Simulation summary

| Crystal | System | Functional | Remark | Result |
|---|---|---|---|---|
| HfF4(100) | reaction Hf* + 4 F* + 4 CH3SH(g) → Hf vacancy + Hf(SCH3)4(g) + 4 HF(g) at a top Hf atom (originally bonded to 6 F), 1.52 nm² cell | HSE06-D3(BJ)//r²SCAN+rVV10 | r2SCAN+rVV10 missed its lab check on which materials etch | overall reaction energy per atom removed 6.47 eV |
| pristine MgO(100) | ordered monolayer of the thiol C4H10S (R-SH → RS* + H*, R = butyl, H* on a surface anion), surface density 3.25 molecules per nm², 2 in each cell | optB88-vdW on rev-vdW-DF2 geometries | this kind of calculation missed its lab check; such changes were mostly too negative; protons moved, so the layer isn't quite the equation's product | change in work function on coating (the step in the vacuum level, with no band bending) 0.56 eV |